Computed values

With r²SCAN, we obtain for ZrNbFe₃Co in R3m (remark: not the ground state; doubtful: it includes the strain energy of another functional's geometry) a mixing energy relative to ZrNbCo₄ and ZrNbFe₄ in the F4̄3m structure of 32.03 meV per atom.
With BLYP, we obtain for ZrNbFe₂Co₂ in Imm2 (remark: doubtful: it includes the strain energy of another functional's geometry) a mixing energy relative to ZrNbCo₄ and ZrNbFe₄ in the F4̄3m structure of 0.146 meV per atom.